DFT results

With HSE06-D3(BJ)//r2SCAN+rVV10 with a ωB97M-V cluster correction, we obtain for the etch step (*Ge)GeF3 + H(g) → *Ge• + GeHF3(g) (H• breaking the last Ge-Ge back bond; once the site has reacted with 2 F2) on F-terminated Ge(110) with one F per top-layer Ge atom (periodic surface cell, 1.36 nm² in area) (remark: r2SCAN+rVV10 missed its lab check on barriers; a barrierless path may exist; its electronic state is in doubt; semilocal DFT tends to lower or remove radicals' barriers) a barrier height measured from the adsorbed state of 0.69 eV and an E_TS − E_separated reactants of 0.71 eV.
With HSE06-D3(BJ)//r2SCAN+rVV10, we obtain for the reaction (O)2Si(OEt)2* + H2O → (O)2Si(OH)(OEt)* + EtOH (co-reactant's ligand exchange; following O-H* + Si(OEt)4 → O-Si(OEt)3* + EtOH and then O-H* + O-Si(OEt)3* → (O)2Si(OEt)2* + EtOH; the grafted Si is bonded to two O of the surface) on amorphous SiO2 with 4.1 OH per nm² (1.45 nm² cell) (remark: r2SCAN+rVV10 missed its lab check on barriers; one patch of a glass that a learned potential made) an intrinsic activation energy (adsorbed state to transition state) of 1.29 eV, a barrier height measured from the separated reactants of 0.82 eV and a ΔE‡_rev (adsorbed products → TS) of 1.29 eV.
With r2SCAN+rVV10, we obtain for the etch step F2(g) → F (on a further Si) + F (on the site's own Si), with the surface's Ge-Si (the named bond) parted, and Ge-H formed (the first reaction of F2 near the Si-Ge back bond of (*Ge)2(*GeH)SiH) on dimerized Si0.5Ge0.5(100)-(2×1) with all dimer atoms singly capped by hydrogen (near the site: one Ge that starts bonded to Si at 2.39, Si at 2.40, Si at 2.44 and Ge at 2.45 Å, 1.22 nm² cell) (remark: this method missed its lab check on barriers; another bond may react more easily; no saddle was found; one random arrangement of the alloy) an activation barrier with respect to the path's initial configuration of 0.00 eV.
With r2SCAN+rVV10, we obtain for the etch step (*Si)2(*SiCl)SiCl + H(g) → (*Si)(*SiCl)SiHCl + *Si• (H• breaking the Si-Si back bond) on (2×1)-reconstructed Si(100) carrying one Cl on every dimer atom (periodic surface cell, 1.18 nm² in area) (remark: this method missed its lab check on barriers; semilocal DFT tends to lower or remove radicals' barriers; the saddle may be that of another motion) a barrier height measured from the adsorbed state of 0.00 eV, an E_TS − E_separated reactants of -0.07 eV, a reverse activation barrier, E_a,rev of 0.83 eV and an overall barrier (largest rise from any state to a later one) of 0.00 eV.
With RPBE//r2SCAN+rVV10, we obtain for the reaction N-Zr(NEtMe)3* + NH3 + NH3 → N-Zr(NH2)(NEtMe)2* + HNEtMe + NH3 (co-reactant's ligand exchange; following N-H* + Zr(NEtMe)4 → N-Zr(NEtMe)3* + HNEtMe; the grafted Zr is bonded to one NH and one NH2 of the surface) on β-Si3N4(0001) terminated with 6.0 NH2 and 6.0 NH groups per nm² (simulation box cross-sectional area: 1.50 nm2) (remark: r2SCAN+rVV10 missed its lab check on barriers; a higher saddle may lie on the way) an intrinsic activation energy (adsorbed state to transition state) of 1.42 eV, a barrier height measured from the separated reactants of 1.22 eV and a ΔE‡_rev (adsorbed products → TS) of 0.70 eV.
With r2SCAN+rVV10, we obtain for the reaction Si-CH3 + HBr → Si-Br + CH4 of one molecule with one Si-CH3 bond in amorphous organosilicate dielectric (SiCOH) averaging 0.33 methyl groups per silicon atom (simulated as Si30C10O55H30) (for the bond with the lowest-lying transition state identified) (remark: barely checked against measurements; the glass is a bond-switching model; probably about 0.2 eV too low, to judge by coupled cluster on molecules) a transition-state energy above the molecule's lowest state beside the bond of 1.71 eV.